Simulation summary

optB88-vdW//rev-vdW-DF2 run on the reaction Ru(CH2CHCH2)2(cod)* → Ru(CH2CHCH2)(CH2CHCH)(cod)* + H* on Ru(0001) precovered with 7.5 CO per nm², 1.59 nm² cell, cod: 1,5-cyclooctadiene (remark: the same calculation in rev-vdW-DF2 missed its lab check on clean surfaces' barriers; the clean surface's value is doubtful) finished: energy of the transition state less that on the clean surface, both relative to the gas = 0.25 eV
rev-vdW-DF2 run on reaction Rh(MeCp)(chd)* → Rh(cyclo[CH2CHCHCHCHCH])(MeCp)* + H* on Rh(211) precovered with 7.3 CO per nm², 1.78 nm² cell, chd: 1,3-cyclohexadiene (remark: this method missed its lab check on clean surfaces' barriers; the barrier may be too low, as DFT didn't follow the whole path; the clean surface's value is doubtful) finished: energy of the transition state less that on the clean surface, both relative to the gas = 1.34 eV